First-principles data

With PBE, we obtain for the (11-20) surface of TiSiC2 (P63mc) (6.3 Å film) an electron affinity χ of 3.29 eV.
With HSE06, we obtain for a thin (001)-oriented layer of TiO2 (about 9 Å thick, with Se for the outermost O) an electron affinity χ of 4.63 eV.
With TPSS, we obtain for a (010) slab of orthorhombic LiCaN (Pnma) (3.6 Å film) an electron affinity χ of 1.95 eV.
Calculations on a 2D slab of trigonal ZrSSe (P3m1) (3 layers) with PBE+D3(BJ) (remark: doubtful) yield an electron affinity χ of 5.23 eV.
With LDA, we obtain for a (11-20) slab of trigonal InGaSb2 (P3m1) (6.8 Å film) an electron affinity χ of 4.44 eV.
Calculations on a sheet of PbSe (Cmcm) (2 layers) with LDA yield an electron affinity χ of 3.76 eV. In experiments on PbSe (Fm-3m), the electron affinity is 4.2 eV.
Calculations on the (010) surface of β-Mn2V2O7 (C2/m) (8.5 Å film) with LDA yield an electron affinity χ of 4.99 eV. Measurements on Mn2V2O7 (phase not stated) find an electron affinity of 3.9 eV (film, n-type, undoped, UPS and optical gap).
With HSE06, we obtain for a (11-20) slab of rhombohedral Al4AsSb3 (R3m) (6.4 Å film) an electron affinity χ of 4.74 eV.
With BLYP, we obtain for a (001) slab of B1 YN (14.6 Å film) an electron affinity χ of 2.35 eV.
Calculations on a 2D slab of MoSeTe with PBE (remark: doubtful) yield an electron affinity χ of 3.77 eV.
Calculations on a 2D slab of rhombohedral Al2SeS (R3m) (2 layers) with HSE06@PBE (remark: doubtful) yield an electron affinity χ of 3.92 eV.
With PBEsol, we obtain for the (10-10) surface of AlIn2Ga3As6 (P31m) (18.4 Å film) an electron affinity χ of 4.18 eV.